DFT results

| formula | symmetry | system | theory | remark | E<sub>f</sub> [eV] |
|---|---|---|---|---|---|
| Zr2NiAsP | P63/mmc | neutral Ni-on-Zr antisite, 30-atom cell, from the pure elements | MACE-MPA-0 (machine-learned potential) | - | 2.8 |
| YbBi<sub>2</sub>O<sub>4</sub>Cl | #123 | neutral ytterbium vacancy (V<sub>Yb</sub>), 32-atom supercell, elemental reference states | SevenNet-0 (machine-learned potential) | - | 10.7 |
| YGaAl<sub>6</sub>N<sub>8</sub> | #111 | neutral aluminum vacancy (V<sub>Al</sub>) (site 2 of 3), 32-atom supercell, elemental reference states | HSE06 | doubtful: it includes the strain energy of another functional's geometry | 8.6 |
| GaAl<sub>6</sub>PAs<sub>6</sub> | #160 | neutral arsenic vacancy (V<sub>As</sub>) (site 2 of 6), 42-atom supercell, elemental reference states | r2SCAN | - | 4.5 |
| Ta<sub>3</sub>W<sub>5</sub>C<sub>3</sub>N<sub>5</sub> | #6 | neutral nitrogen vacancy (V<sub>N</sub>) (site 4 of 5), 32-atom supercell, elemental reference states | HSE06 | doubtful: it includes the strain energy of another functional's geometry | 0.4 |
| InGa<sub>6</sub>P<sub>3</sub>Sb<sub>4</sub> | #8 | neutral phosphorus vacancy (V<sub>P</sub>) (site 1 of 3), 42-atom supercell, elemental reference states | vdW-DF-cx | doubtful: it includes the strain energy of another functional's geometry | 2.4 |
| Mg2ZrTiN4 | P2/m | neutral Zr vacancy, 48-atom cell, from the pure elements | r2SCAN+D3(BJ) | - | 11.4 |
| AgZnGaSe<sub>3</sub> | #8 | neutral selenium antisite on the silver site (Se<sub>Ag</sub>), 36-atom supercell, elemental reference states | r2SCAN+SOC | doubtful: it includes the strain energy of another functional's geometry | 1.9 |